First-principles data

| Compound | Space group | System | Functional | Remark | Result | experiment |
|---|---|---|---|---|---|---|
| rhombohedral zinc tin nitride ZnSnN2 | R3m | - | r2SCAN | - | V/N 14 Å³/atom | - |
| Zr4MnPdP2 | Pm | - | PET-OMat-S (machine-learned potential) | without LO-TO splitting | highest optical phonon frequency at Γ 348 cm-1 | - |
| hcp Cu | - | - | PBEsol | - | electronic density of states near the Fermi level (within about 0.2 eV) 0.324 states/eV per atom; mean Fermi velocity ⟨v_F⟩ 9.606 10⁵ m/s; arithmetic mean of the Voigt and Reuss shear moduli 57.70 GPa; VRH Young's modulus 155.0 GPa; energy relative to fcc 8.13 meV atom⁻¹; isotropic Poisson ratio (VRH) 0.343 | Cu (Fm-3m): shear modulus 44 GPa (approximate), Young's modulus 124 GPa (wire); Cu (fcc, Fm-3m): Poisson's ratio 0.34 (298 K) |
| LiNi5 | R32 | spins ferromagnetic | r2SCAN | - | electronic density of states near the Fermi level (within about 0.4 eV) 1.052 states/eV per atom; electron spin polarization in an energy window around E_F -72.21 %; largest atomic spin magnetic moment 0.760 Bohr magnetons | - |